K2MnF6 (P-3m1): theory against experiment

Density. Measurements give 3.125 g/cm³ (trigonal, K2GeF6 type, X-ray diffraction). Calculations give 3.28 g/cm³ with r²SCAN+U and 3.29 g/cm³ with r²SCAN.